* BaCaHg$_{2}$ (Fm$\bar{3}$m): DFT-r2SCAN E$_{f}$ -0.55 eV per atom
* Zr$_{4}$CuO$_{2}$ (P6$_{3}$/mmc): DFT-r2SCAN net magnetic moment μ 0.00 μB per atom
* Cs$_{3}$Ag$_{2}$F$_{6}$ (C2/c): DFT-HSE06 theoretical E$_{g}$ 2.32 eV
* PbBiSe$_{2}$F (P4/nmm): DFT-HSE06 theoretical E$_{g}$ 1.21 eV
* V$_{4}$Ga$_{2}$N(116) surface (I4$_{1}$/amd): DFT-r2SCAN surface formation energy 1.98 J/m2
* Ba$_{3}$YMg$_{4}$ (P4/mmm): DFT-r2SCAN average volume per atom 37.6 A^3/atom
* CaPtCd(210) surface (Pnma): DFT-r2SCAN r2SCAN-calculated oxygen adsorption energy ΔE_O -0.29 eV, r2SCAN E$_{ad}$(OH) -1.17 eV, r2SCAN adsorption energy of O relative to that of OH 0.88 eV
* BiInO$_{2}$(01$\bar{1}$2) surface (R$\bar{3}$m): r²SCAN+rVV10 surface formation energy 0.85 J/m2
* Hg2NpO4 (C2/c): DFT-HSE06 theoretical E$_{g}$ 3.35 eV
* MgZn$_{2}$Te$_{3}$ (Cc): HSE06+D3 E$_{f}$ -0.66 eV per atom
* NdNiRu(123) surface (Imma): DFT-r2SCAN work function Φ 3.16 eV
* Zn3In2S6 (P3m1): G₀W₀@r²SCAN (with r²SCAN's spin-orbit coupling added) theoretical minimum direct band gap (G0W0+SOC) 1.02 eV, theoretical direct QP gap minus fundamental QP gap (G_0W_0, SOC included) 0.00 eV
* Ca$_{6}$ZrS$_{8}$ (Fm$\bar{3}$m), compare: mixture: PBEsol against the same mixture relaxed again PBEsol energy relative to the mixture of competing phases -5 meV/atom
* Mg$_{2}$SnGeN$_{4}$ (Pmn2$_{1}$), $\mathrm{V_{N}}^{0}$ defect, nitrogen-rich environment: DFT-r2SCAN energy of formation 2.63 eV
* MgSnAsP (Cc), elements: metals: DFT-r2SCAN ΔE for the lowest-energy site swap of two unlike atoms 0.85 eV
* Cd$_{8}$PbGe$_{7}$P$_{16}$ (I$\bar{4}$): r²SCANh average volume per atom 22.8 A^3/atom
* cubic double perovskite Ba$_{2}$YBiO$_{6}$: DFT-r2SCAN theoretical E$_{g}$ 2.78 eV
* Cu$_{2}$MgSiSe$_{3}$S (Pmn2$_{1}$): DFT-r2SCAN average volume per atom 21.1 A^3/atom
* Ba$_{3}$In$_{2}$O$_{6}$ (I4/mmm): DD-r²SCANH with spin-orbit coupling lowest direct band-to-band transition energy minus band gap in DD-r2SCANH 0.74 eV
* YPt$_{5}$As (P4/mmm): DFT-r2SCAN net magnetic moment μ 0.00 μB per atom
* La6Ir3Ag (P21/m): r²SCAN+rVV10 ρ 8.49 g/cm3, decomposition energy ΔE$_{d}$ (compound minus competing phases) 18 meV/atom, cohesive energy 5.73 eV per atom, electronic DOS g(E$_{F}$) 0.62 per eV per atom
* Dy$_{2}$Rh$_{3}$Si (R$\bar{3}$m): DFT-r2SCAN average volume per atom 17.0 A^3/atom
* AgSb4Se7 (P-3m1): r²SCAN+rVV10 net magnetic moment μ 0.00 μB per atom
* MgCd$_{4}$O$_{5}$ (I$\bar{4}$): DFT-r2SCAN E$_{f}$ -1.50 eV per atom
* Gd$_{8}$Lu$_{7}$RhO$_{24}$ (P$\bar{1}$): DFT-r2SCAN theoretical E$_{g}$ 2.36 eV
* Ba$_{3}$SrTi$_{4}$O$_{12}$ (I4mm): r²SCANh theoretical E$_{g}$ 3.09 eV
* Cu$_{3}$Nb$_{2}$O$_{8}$(010) surface (P$\bar{1}$): r²SCAN+U surface formation energy 1.00 J/m2
* Mg$_{4}$Hg$_{3}$PbSi$_{8}$P$_{16}$ (I$\bar{4}$): r²SCANh net magnetic moment μ 0.00 μB per atom
* Al2Te4O11 (P21/c): r²SCAN+D4 average volume per atom 14.2 A^3/atom
* Hf3GeN (Cmcm), interstitial H: DFT-r2SCAN binding energy of a single interstitial H atom 0.55 eV, relaxation volume of one H interstitial 1.2 Å³, M$_{tot}$(host cell + one H atom) − M$_{tot}$(host cell) 0.00 Bohr magnetons
* Cu2SiSeS2 (Imm2): r²SCAN+rVV10 elastic shear modulus 36 GPa, E 95 GPa
* La$_{3}$Rh$_{2}$ (R$\bar{3}$), $\mathrm{V_{Rh}}^{0}$ defect: DFT-r2SCAN total magnetic moment change ΔM upon vacancy formation 0.29 Bohr magnetons